DFT results

- InSn in P63/mmc: WC density of states N(E) averaged over approximately E_F ± 0.2 eV 0.503 states/eV per atom, mean Fermi speed 10.41 10⁵ m/s
- In2GaAlP4 in P3m1, P3m1 order with 40% unlike pairs: GGA-PBE lattice constant a 4.040 angstrom, c-axis length 13.33 angstrom, density ρ 3.968 g/cc, average nearest-neighbor distance 2.434 angstrom
- Sn3SiO8 in P2/m, No. 10, at 5 GPa: r²SCAN m_e* 0.26 mₑ
- Ir-Co-Ni compound IrCo2Ni in R-3m, No. 166, on the lattice of FeCo2Ni: GGA-PBE average nearest-neighbor distance 2.454 angstrom, mean distance d_avg of the 12 nearest atoms from the Ir site 2.539 angstrom
- β-Si3N4, +2% uniaxial strain along [0001], other dimensions held: GGA-PBEsol average nearest-neighbor distance 1.742 angstrom, minimum first-shell distance around N 1.739 angstrom, largest N–ligand distance in the first coordination shell 1.758 angstrom
- Zintl phase NaTl, +3% biaxial strain in the (110) plane, other dimensions held: GGA-PBE density of states N(E) averaged over approximately E_F ± 0.2 eV 0.476 states/eV per atom, mean Fermi speed 6.317 10⁵ m/s, elastic strain energy 6.318 meV per atom, average of the two in-plane principal stresses (tension taken as positive) 1.097 GPa
- Pb3C2Ge in P3m1, No. 156: PET-OMat-S (machine-learned potential) (remark: doubtful: it includes the strain energy of another functional's geometry) formation enthalpy 1.2 eV per atom
- Cd3HgS3Se in Pm, No. 6, -1.5% uniaxial strain along [001]: Stillinger-Weber (force field) elastic strain energy 1.645 meV per atom, longitudinal stress in uniaxial tension (+) or compression (−) -1.363 GPa